DFT results

Compound  Space group  Theory  Remark  Alloy formation enthalpy from the P21/m parent compounds HfTiO4 and HfSiO4 [meV atom⁻¹]
Hf2O8SiTi  Pm  DFT-r2SCAN  doubtful: it includes the strain energy of another functional's geometry  53.73